According to HSE, TaCoBaO5(110) surface [C2/c] (10.6 Å thick) has a valence band maximum below the vacuum level of 5.8 eV.
At the rVV10 level, a thin (110)-oriented layer of MgF2 (magnesium difluoride) (thickness: approx. 10 Å) shows a valence band maximum below the vacuum level of 8.9 eV.
At the SG4 level, a nanosheet of Ge4SSe2Te shows a valence band maximum below the vacuum level of 4.2 eV.
According to HSE, a neutral missing Hf atom (next to 4 Se and 2 Te) in a sheet of HfSeTe (supercell size: 27 atoms) (remark: doubtful) has a valence band maximum below the vacuum level of 5.7 eV.
According to HSE06+D3, a nanosheet of NiO2 (nickel(IV) oxide) [P63mc] (3-layer-thick film) has a valence band maximum below the vacuum level of 9.6 eV.
At the PBEsol+SOC level, the (100) surface of GdTe2 (gadolinium ditelluride) [P4/nmm] (8.8 Å thick) shows a valence band maximum below the vacuum level of 4.9 eV.
According to MS0, CaLiAs(001) surface [Pnma] (11.8 Å thick) has a valence band maximum below the vacuum level of 2.7 eV.
At the AM05 level, the (110) surface of HgZnSSe [P2221] (4.1 Å film) shows a valence band maximum below the vacuum level of 5.6 eV.
At the HSE06+D3(BJ) level, a nanosheet of FeCa2O3Br [P4/nmm] (2-layer-thick film) (remark: not the ground state) shows a valence band maximum below the vacuum level of 5.6 eV.
At the r²SCAN level, the (11-20) surface of CdAlAsSe [R3m] (4.1 Å film) shows a valence band maximum below the vacuum level of 6.0 eV.
According to GGA-PBEsol, a neutral Se vacancy (site 3 of 3) in a sheet of HfSnSSe3 (24-atom cell) (remark: doubtful) has a valence band maximum below the vacuum level of 5.8 eV.
At the r²SCAN level, the (010) surface of Cd3Zn2S3Te2 [Cm] (6.3 Å film) shows a valence band maximum below the vacuum level of 5.8 eV.
At the HSE level, the (010) surface of BiIn3S6 [P21/m] (7.7 Å film) shows a valence band maximum below the vacuum level of 6.7 eV.
According to r²SCAN, Zr2N2Te(11-20) surface [P63/mmc] (5.5 Å thick) has a valence band maximum below the vacuum level of 5.8 eV.
At the TASK level, In2PBi(110) surface [I-42d] (8.9 Å thick) shows a valence band maximum below the vacuum level of 4.7 eV.
At the HSE level, cubic potassium germanium fluoride(111) surface (14.2 Å thick) shows a valence band maximum below the vacuum level of 9.8 eV.
According to DFT-LDA, the (110) surface of Ba2CdAsBi [Cmc21] (9.1 Å film) has a valence band maximum below the vacuum level of 2.4 eV.
At the r²SCAN level, the (11-20) surface of MgO (magnesium monoxide) [P63mc] (6.5 Å thick) shows a valence band maximum below the vacuum level of 5.8 eV. Measurements on MgO (Fm-3m) find an ionisation energy of 6.7 eV (MIES).
At the vdW-DF-cx level, a nanosheet of ScPoBr [Pmmn] (2-layer-thick film) shows a valence band maximum below the vacuum level of 4.8 eV.
At the r²SCAN level, NiRb4O4(010) surface [C2/m] (6.3 Å thick) shows a valence band maximum below the vacuum level of 1.2 eV.
According to PBEsol+D3(BJ), a nanosheet of 1T-stannic sulfide (2-layer-thick film) has a valence band maximum below the vacuum level of 6.8 eV. In experiments on SnS2 (P-3m1), the ionisation energy is 6.44 eV (single crystal, 300 K, slight surface contamination, possible band bending, XPS).
At the HSE level, SnAgBaNaSe4(100) surface [I-4] (14.8 Å thick) shows a valence band maximum below the vacuum level of 6.0 eV.
At the WC level, scheelite-type lutetium vanadate(101) surface (13.5 Å thick) shows a valence band maximum below the vacuum level of 5.9 eV.
At the HSE level, YAsO(100) surface [Imm2] (3.9 Å thick) shows a valence band maximum below the vacuum level of 4.4 eV.